Calculated properties

With PBEsol, we obtain for oxygen-site selenium (Se_O) in bixbyite In2O3 in Ia-3 (charge +4, Se relaxed off the site, like an interstitial beside a vacancy) a selenium–indium separation (3rd closest In atom neighbouring Se or its initial position) of 3.51 Å, a Se–In bond-stretching force constant (3rd closest In atom among the neighbours of Se and of its original site) of 0.8 eV/Å², a distance r(Se–In) to the 4th nearest In (counting atoms neighbouring Se or its site before relaxation) of 3.81 Å and a radial force constant for the 4th shortest Se–In contact (counting In atoms neighbouring Se or its unrelaxed site) of 0.6 eV/Å².